DFT results

* hydroxylated (101) face of α-cristobalite SiO2 with 4.9 OH nm⁻² present as single silanols, band of the symmetric C-H stretch of CH3 bonded to O (3 modes per cell) at the reacting site before the step O-Hf(OMe)3* + H2O → O-Hf(OH)(OMe)2* + MeOH (earlier: Hf(OMe)4 monomer binds at O-H and loses OMe as MeOH), in-plane cell area of 1.6 nm²: PBEsol (remark: not checked against measurements; rough, from few k-points) sum of the two in-plane components of the infrared intensity per cell 140 km/mol